Simulation summary

When trigonal W4S3Se5 (space group P3m1) (+1% biaxial strain in the (0001) plane) is calculated with PET-MAD-S 1.6+D3(BJ) (machine-learned potential), the energy relative to the unstrained cell is 3.083 meV/atom and the mean in-plane stress, positive in tension is 2.527 GPa.